With Hartree-Fock, we obtain for Zn$_{3}$HgGe$_{2}$Te$_{8}$ in C2 (remark: doubtful: it includes the strain energy of another functional's geometry) an E$_{mix}$ (ref. Hg$_{2}$GeTe$_{4}$ and Zn$_{2}$GeTe$_{4}$, both I$\bar{4}$) of -3.085 meV/atom.
With PBEsol, we obtain for ZnHgGeTe$_{4}$ in C2 an E$_{mix}$ (ref. Hg$_{2}$GeTe$_{4}$ and Zn$_{2}$GeTe$_{4}$, both I$\bar{4}$) of 13.18 meV/atom.